Simulation summary

orthorhombic molybdenum phosphide (Mo3P2) (Pnma, No. 62); DFT-r2SCAN; colour CIELAB (L*) 77; colour CIELAB (a*) 1; colour CIELAB (b*) -2; colour CIELAB (C*) 2
Sc2W2C3 (C2/m); DFT-r2SCAN; colour CIELAB (L*) 73; colour CIELAB (a*) 0.00; colour CIELAB (b*) 6; colour CIELAB (C*) 6